Calculated properties

Q: What does GGA-PBEsol give for Ca₂CuZn₄Ge₃ (P4̄m2)?
A: The V/N is 18.0 Å³/atom.

Q: What does TPSS give for AlGaTe₃ (Imm2) (1 + 1 superlattice)?
A: The threshold energy for strong absorption (10 per micrometer) is 2.503 eV, the optical reflectance for 589 nm light is 27.72 %, the n(589 nm) is 3.212, the 589 nm extinction coefficient is 0.188, the n(193 nm) is 1.405 and the 193 nm extinction coefficient is 2.166.